Calculated properties

r²SCAN+rVV10 predicts that Ir/Os(0001) (single adatom) has a nearest-neighbor Os distance at the lowest-energy site of 2.43 Å, an adatom z coordinate at its ground-state site, with the clean surface's topmost atom at z = 0 of 1.77 Å, a Bader charge at the most stable site of -0.33 e, an absolute Hirshfeld spin moment of the adatom at its most stable site of 0.00 μB and an energy in the hcp hollow less that in the fcc hollow of -0.454 eV.